{"formula": "P-4m2 HgCdTe2(001) [zincblende (100)] on I-42m Cu2CdSnTe4(001)", "xc": "r²SCAN+rVV10 with HSE06 band edges", "valence offset (film less substrate) [eV]": 0.14, "conduction offset (film less substrate) [eV]": 0.06}
{"formula": "Si₃Ge(112) [diamond structure (110)]/Y₂O₃(110) interface", "xc": "r²SCAN+rVV10 with HSE06 band edges", "valence offset (film less substrate) [eV]": 3.62, "conduction offset (film less substrate) [eV]": -1.24}
{"formula": "TbVO₄(110) covered by TaB₂(101̄1)", "xc": "r²SCAN+rVV10", "remark": "this method failed a lab check: work of separation", "work of separation [J/m²]": 1.15}
{"formula": "SiO₂/Si(001) graded interface with Sb substituted for Si", "case": "sheet concentration of 1.69×10¹⁴ atoms/cm²", "xc": "r²SCAN", "remark": "a nearly equal site gives another shift; energies inside the oxide are probably several eV too high; an idealized interface; this method failed its lab check", "energy relative to the main interface site (in place of Si, in the interior of Si) [eV]": -0.06, "energy relative to the main interface site (in place of Si, in the sixth atomic layer of Si) [eV]": 0.00, "energy relative to the main interface site (in place of Si, in the third atomic layer of Si) [eV]": 0.00, "energy relative to the main interface site (in place of Si, in the first atomic layer of Si) [eV]": 1.10, "energy relative to the main interface site (in place of Si, in the second atomic layer of Si) [eV]": 0.01, "energy relative to the main interface site (in place of Si, in the interior of SiO2) [eV]": 5.46}
{"formula": "tetragonal BaTiO₃(100) covered by ScAl₃(100)", "xc": "r²SCAN+rVV10", "shortest distance across [Å]": 2.36, "interface dipole [eV]": -0.70}
{"formula": "a-Ga₀.₇Zr₀.₃O₁.₆₅ deposited on 4H-SiC", "xc": "r²SCAN", "remark": "a learned potential made the glass", "insulator density [g/cm³]": 5.036, "insulator's optical permittivity": 3.700}
{"formula": "TbNiSb(110) covered by ZrW₂(110)", "xc": "r²SCAN+rVV10", "shortest distance across [Å]": 2.28, "interface dipole [eV]": 0.54}
{"formula": "Tc₃Pt electrode on a-HfSiO₄", "xc": "r²SCAN", "remark": "a learned potential made the glass; this method failed a lab check: effective work function on HfO₂", "effective work function [eV]": 4.596}
{"formula": "Ti₃Zr electrode on a-ZrO₂", "xc": "r²SCAN", "remark": "a learned potential made the glass; this method failed a lab check: effective work function on HfO₂", "effective work function [eV]": 3.718}
{"formula": "a-Hf₀.₆Si₀.₄O₁.₂₂N₀.₅₂ deposited on ML WSe₂", "xc": "r²SCAN", "remark": "a learned potential made the glass; this method failed its lab check", "insulator density [g/cm³]": 6.649, "insulator's optical permittivity": 3.990}
{"formula": "In₀.₁₂₅Al₀.₁₈₇₅Ga₀.₆₈₇₅N–In₀.₁₈₇₅Al₀.₀₆₂₅Ga₀.₇₅N heterointerface on a (0001) ZnO substrate", "xc": "HSE06 + SOC", "electron barrier from the first layer into the second [eV]": -0.234, "computed first layer's gap [eV]": 2.900, "computed second layer's gap [eV]": 2.619}
{"formula": "Pt(111)/ML WSi₂N₄ contact", "xc": "r²SCAN+rVV10", "unrelaxed work of separation [J/m²]": 0.554, "spacing [Å]": 3.112, "work function of the contact [eV]": 5.816, "change of vacuum level on adding the sheet [eV]": -0.951}
{"formula": "Cd₃Nb electrode on a-Al₂O₃", "xc": "r²SCAN", "remark": "a learned potential made the glass; this method failed a lab check: effective work function on HfO₂", "effective work function [eV]": 3.901}
{"formula": "BaSnO₃–SrZr₀.₇₅Ti₀.₂₅O₃ heterointerface on a (001) SrZr₀.₇₅Ti₀.₂₅O₃ substrate", "xc": "a dielectric-dependent hybrid + SOC", "hole barrier from the first layer into the second [eV]": -0.288, "computed first layer's gap [eV]": 3.398, "computed second layer's gap [eV]": 4.709}
{"formula": "As₂Te₃(001) covered by LaPt₂(100)", "xc": "r²SCAN+rVV10", "remark": "this method failed a lab check: work of separation", "work of separation [J/m²]": 2.34}
{"formula": "Hf(0001)/Te₂SO₇(110) Schottky contact", "xc": "r²SCAN+rVV10 with HSE06 band edges", "remark": "this method failed a lab check: a barrier's change between two metals on one substrate", "electron barrier [eV]": 1.38, "hole barrier [eV]": 3.45}
{"formula": "Pt₃Sn(111)/tetragonal zirconia-structured HfO₂(001) interface", "xc": "r²SCAN+rVV10", "remark": "this method failed a lab check: a work of adhesion's change between two substrates", "work of separation [J/m²]": 0.83, "work of adhesion (at most twice the metal's surface energy) [J/m²]": 0.83, "contact angle [degrees]": 121}
{"formula": "TiSi/Ge(110) interface", "xc": "r²SCAN", "interface energy [J/m²]": 1.13}
{"formula": "interfacial antimony impurity on silicon lattice sites, ZrSi₂(010) on Si(001)", "case": "sheet concentration of 1.69×10¹⁴ atoms/cm²", "xc": "HSE", "remark": "the contact is strongly strained; an idealized interface; the same calculation in r2SCAN failed its lab check", "segregation energy (from the interior of Si) [eV]": -0.82, "segregation energy (from the interior of ZrSi2) [eV]": 0.32, "partition energy (inside ZrSi2 less inside Si) [eV]": -1.14}
{"formula": "LaGaO₃–Sr₀.₅Pb₀.₅TiO₃ heterointerface on a (001) SrTiO₃ substrate", "xc": "a dielectric-dependent hybrid + SOC", "hole barrier from the first layer into the second [eV]": -1.176, "computed first layer's gap [eV]": 5.777, "computed second layer's gap [eV]": 2.535}
{"formula": "WP₂(111)/Ba₃As₁₄(010) Schottky contact", "xc": "r²SCAN+rVV10 with HSE06 band edges", "remark": "this method failed a lab check: a barrier's change between two metals on one substrate", "electron barrier [eV]": 0.79, "hole barrier [eV]": 0.97}
{"formula": "Cu(111) covered by rhombohedral Ga₂O₃(0001)", "xc": "r²SCAN+rVV10", "remark": "this method missed its lab check", "static permittivity of the film along the normal": 17.8}
{"formula": "a-Be₂In₂O₅ deposited on GaN", "xc": "r²SCAN with hybrid band edges", "remark": "a learned potential made the glass; this method failed a lab check: barrier for electrons", "electron barrier [eV]": -0.608}
{"formula": "SnO₂(110) covered by AlP(110)", "xc": "r²SCAN+rVV10", "work of separation [J/m²]": 1.81, "shortest distance across [Å]": 1.68, "interface dipole [eV]": -0.88}